formula, space group, system, functional, mean distance to the nearest neighbour [Å], distance between the film's outermost nuclei [Å], shortest distance between two atoms [Å]
Ta2PtPd4(100), C2/m, film thickness 8.9 Å, r2SCAN meta-GGA, 2.662, 8.027, 2.602
La2RhSn4(110), Amm2, film thickness 8.1 Å, r2SCAN meta-GGA, 2.820, 6.735, 2.546